formula	symmetry	system	theory	result	experiment
Mo1 Ta1 W1 (100)	Fmm2, #42	6.3 Å thick	LDA	average DOS within approximately ±0.2 eV of the Fermi level 1.329 states/eV per atom	-
As1 Bi1 Ga2	P-4m2, #115	-	PBE	a 4.310 angstrom; c lattice constant 6.121 angstrom	-
SrPbTi2O6	I4mm	Ag substituting for Pb, 1 in 4	PBE	a 5.425 angstrom; c lattice constant 9.067 angstrom; average distance from the dopant site to its 8 nearest neighbors 2.650 angstrom; lattice volume change on a per-atom basis 3.759 %	-
aluminum nitride	P-6m2, #187	freestanding sheet, 3 ML	PBE	electron affinity 2.67 eV	AlN (wurtzite, P63mc): electron affinity 1.9 eV (298 K)
MgFe2O3	I4/mmm	(001) surface, 19.3 Å film	PBE	E_vac − EF 3.30 eV	-
ordered Hf0.5Zr0.5O2	Pmmn, #59	-	PBEsol	atomic volume 10.9 Å³ per atom	-
hexagonal tungsten mononitride	P-6m2, #187	P substituting for N (P(N)), 1/18 substitution	PBEsol	substitutional energy 1.24 eV	-
Mn2SiGe	P21	(100) surface, 9.2 Å film	LDA	magnetization M 0.79 μB/atom	-
4H-tin disulfide	P63mc, #186	freestanding sheet, 2 ML	PET-OMAD-S+D3(BJ) (machine-learned potential)	energy of cleavage 0.52 J m-2	-
indium monosulfide	P63/mmc, #194	-	PET-MAD-S 1.6+D3(BJ) (machine-learned potential)	ΔHf -0.77 eV per atom	InS (Pnnm): formation enthalpy -33 kcal/mol (298 K)
C2 Ge2 Si3 Sn1	Pmm2, #25	-	LDA	average DOS within approximately ±0.4 eV of the Fermi level 0.243 states/eV per atom	-
Cd1 In1 O4 Sc1	R3m, #160	-	PBE	minimum optical phonon frequency ω_min at the Γ point (imaginary modes negative) 57.78 cm-1	-